Computed values

MACE-MPA-0 (machine-learned potential) predicts that NbZrN$_{2}$ in P4/mmm (+2.4% (001) biaxial strain) has a total energy per atom referenced to zero strain of 21.70 meV per atom and an average in-plane normal stress (+ tensile, − compressive) of 11.60 GPa. r²SCAN+D3(BJ) predicts that an atomically thin sheet of ZnCl$_{2}$ (biaxially strained in plane by +1%) has a total energy per atom referenced to zero strain of 0.582 meV per atom and a mean normal membrane stress (tension positive) of 0.643 N/m. PBEsol gives Co$_{5}$Y in P6/mmm (under uniaxial strain of -2.25% in the [0001] direction) (remark: doubtful) a total energy per atom referenced to zero strain of 4.840 meV per atom. PBEsol gives InScN2 in P3m1 (+1% uniaxial strain along [1-100]) a total energy per atom referenced to zero strain of 0.596 meV per atom and a uniaxial stress (+ tensile, − compressive) of 1.344 GPa. RPBE gives ZnTe in F-43m (+0.8% uniaxial strain along [001]) a total energy per atom referenced to zero strain of 0.226 meV per atom and a uniaxial stress (+ tensile, − compressive) of 0.310 GPa. PBEsol predicts that ZrHfPbBaO$_{6}$ in Pmmm (under uniaxial strain of +1% in the [010] direction) has a total energy per atom referenced to zero strain of 0.976 meV per atom and a uniaxial stress (+ tensile, − compressive) of 2.199 GPa. MACE-MPA-0 (machine-learned potential) gives an atomically thin sheet of CdSiSeTe$_{2}$ (uniaxial strain of +1% in the sheet plane, transverse to the shortest primitive vector) a total energy per atom referenced to zero strain of -4.677 meV per atom and a uniaxial membrane stress (negative in compression) of -1.854 N/m. MACE-MPA-0 (machine-learned potential) predicts that PdAuSn8 in C222 (-1% biaxial strain in the (001) plane) has a total energy per atom referenced to zero strain of 1.283 meV per atom and an average in-plane normal stress (+ tensile, − compressive) of -0.818 GPa.